DFT results

crystal, symmetry, functional, real permittivity ε′ at 633 nm, Im(ε) at 633 nm
Al2AuNi3Zr2, #156, r2SCAN, 13, 14